{"formula": "O-covered Mo(110) (0.50 ML, threefold sites, 2×1)", "case": "surface Mo atom (bonded to O and 10 Mo, and to 2 F of the adsorbate; 1.1 Å below the adsorbate-free surface's top heavy atom) beside intact adsorbed MoF6, adsorbed at an areal density of 0.89/nm²", "xc": "PBEsol ΔSCF on r2SCAN+rVV10 geometries", "remark": "its lab check passed, but had no case like this; partly dissociated, with a bond stretched by over 18%; at best metastable, as a reacted form is lower; a bond of the surface opens", "binding energy Eb of the molybdenum 3d5/2 level with respect to the Fermi energy after calibration to one experimental line [eV]": 228.35, "EB(Mo 3d5/2) − EB(substrate Mo 3d5/2) [eV]": 0.45}